Computed values

According to DD-PBE0 on HSE06 geometries, aluminum-site technetium in alpha-Al2O3 (space group No. 167) (charge -1, spin 1/2, about C3 symmetry, nucleus: O with 3 Al at 1.81 to 1.98 Å and 1 Tc at 2.10 Å, 2.1 Å from the atom with the most spin, mean of 3 alike) has an isotropic ¹⁷O hyperfine coupling a of -0.27 MHz, an axial ¹⁷O hyperfine coupling b (A∥ = a + 2b) of -3.23 MHz, a quadrupole coupling eQVzz/h of ¹⁷O of 2.46 MHz and a net spin on the atom (in its Voronoi cell) of 0.022 electrons.
At the DD-PBE0 on HSE06 geometries level, the lutetium–niobium complex (Lu_{Hf}–Nb_{Hf}) in monoclinic HfO2 (charge +1, spin 1/2, about C1 symmetry, nucleus: O with 1 Nb at 1.89 Å, 1 Hf at 2.21 Å and 1 Lu at 2.21 Å, 2.85 Å from the atom with the most spin) shows an isotropic ¹⁷O hyperfine coupling a of -4.96 MHz, an axial ¹⁷O hyperfine coupling b (A∥ = a + 2b) of -4.38 MHz, a quadrupole coupling eQVzz/h of ¹⁷O of -0.84 MHz and a net spin on the atom (in its Voronoi cell) of 0.024 electrons.
According to PBEsol on HSE06 geometries, zirconium-site scandium in monoclinic ZrO2 (charge +1, spin 1, about C1 symmetry, nucleus: O with 2 Zr at 2.04 to 2.08 Å and 1 Sc at 2.17 Å, 2.57 Å from the atom with the most spin) (remark: a lower, rearranged state exists) has an isotropic ¹⁷O hyperfine coupling a of -6.03 MHz, an axial ¹⁷O hyperfine coupling b (A∥ = a + 2b) of -11.6 MHz, a quadrupole coupling eQVzz/h of ¹⁷O of -2.71 MHz and a net spin on the atom (in its Voronoi cell) of 0.156 electrons.
According to hybrid DFT (HSE06), the gallium vacancy in beta-Ga2O3 (charge +1, spin 1, on the Ga site with 4 O at a mean 1.84 Å, about C1 symmetry, nucleus: O with 1 O at 1.31 Å and 1 Ga at 2.17 Å, 6.62 Å from the atom with the most spin) (remark: a lower, rearranged state exists; the state is in doubt) has an isotropic ¹⁷O hyperfine coupling a of -26.0 MHz, an axial ¹⁷O hyperfine coupling b (A∥ = a + 2b) of -50.2 MHz, a quadrupole coupling eQVzz/h of ¹⁷O of 15.9 MHz, a field-gradient asymmetry η of 0.80, a net spin on the atom (in its Voronoi cell) of 0.581 electrons and a net s spin on the atom (in its PAW sphere) of 0.010 electrons.
At the hybrid DFT (HSE06) level, Co on Hf's site in HfSiO4 (space group I41/amd) (charge -3, spin 1, about C2v symmetry, nucleus: O with 1 Si at 1.60 Å, 1 Hf at 2.10 Å and 1 Co at 2.15 Å, 2.15 Å from the atom with the most spin, mean of 2 alike) shows an isotropic ¹⁷O hyperfine coupling a of -15.7 MHz, an axial ¹⁷O hyperfine coupling b (A∥ = a + 2b) of -1.47 MHz, a quadrupole coupling eQVzz/h of ¹⁷O of -2.51 MHz, a field-gradient asymmetry η of 0.76, a net spin on the atom (in its Voronoi cell) of 0.009 electrons and a net s spin on the atom (in its PAW sphere) of 0.003 electrons.
At the hybrid DFT (HSE06) level, the aluminum–silicon complex (Al_{Zr}–Si_{Hf}) in ZrHfO4 (space group No. 7) (polar orthorhombic phase, Hf and Zr in alternate (001) planes, charge 0, spin 1/2, about C1 symmetry, nucleus: O with 1 Si at 1.79 Å, 1 Zr at 2.50 Å and 1 Hf at 2.74 Å, with the most spin) (remark: a lower, rearranged state exists) shows an isotropic ¹⁷O hyperfine coupling a of -50.3 MHz, an axial ¹⁷O hyperfine coupling b (A∥ = a + 2b) of -114 MHz, a quadrupole coupling eQVzz/h of ¹⁷O of -11.3 MHz, a field-gradient asymmetry η of 0.71, a net spin on the atom (in its Voronoi cell) of 0.736 electrons and a net s spin on the atom (in its PAW sphere) of 0.012 electrons.
At the PBEsol on HSE06 geometries level, titanium-site iridium in rutile TiO2 (space group No. 136) (charge +1, spin 1, about D2h symmetry, nucleus: O with 1 Ir at 1.91 Å and 2 Ti at 2.04 to 2.05 Å, 1.91 Å from the atom with the most spin, mean of 2 alike) shows an isotropic ¹⁷O hyperfine coupling a of -1.25 MHz, an axial ¹⁷O hyperfine coupling b (A∥ = a + 2b) of -6.63 MHz, a quadrupole coupling eQVzz/h of ¹⁷O of -3.80 MHz and a net spin on the atom (in its Voronoi cell) of 0.179 electrons.
At the PBEsol on HSE06 geometries level, the sulfur–vacancy complex (S_{O}–V_{Si}) in α-quartz SiO2 (charge +1, spin 1/2, about C1 symmetry, nucleus: O with 1 Si at 1.59 Å, 2.07 Å from the atom with the most spin) (remark: this charge is never the stable one) shows an isotropic ¹⁷O hyperfine coupling a of -88.2 MHz, an axial ¹⁷O hyperfine coupling b (A∥ = a + 2b) of -42.3 MHz and a net spin on the atom (in its Voronoi cell) of 0.266 electrons.